Calculated properties

We ran r²SCAN+rVV10 on the ligand transfer Cl* + Htfac → tfac* + HCl (tfac = trifluoroacetylacetonate), which hands tfac to a top Hf atom (originally bonded to 4 O and 3 Cl) on chlorinated m-HfO2(-111) with 9.2 Cl/nm² (1.31 nm² supercell) (remark: includes the strain of a crowded layer) and found that its Bader charge of the reacting Hf atom at the transition state is 2.69 e, its Bader charge of the reacting Cl atom at the transition state is -0.55 e and its Bader charge of the reacting H atom at the transition state is 0.46 e.